Computed values

Calculations on C₃Si₇ (R3m) with PET-MAD-S 1.6 (machine-learned potential) yield an enthalpy of formation of 0.2 eV per atom.